Computed values

We ran PBEsol on Al4 As7 Ga1 In3 Sb1 (Pm) and found that its alloy formation enthalpy from the Pm parent compounds In3GaAl4Sb8 and In3GaAl4As8 is 20.73 meV atom⁻¹.